Computed values

| Crystal | Symmetry | Theory | Calculated band-gap energy [eV] |
|---|---|---|---|
| Zr$_5$AlSb$_2$ | I4/mcm | r2SCAN | 0.0 |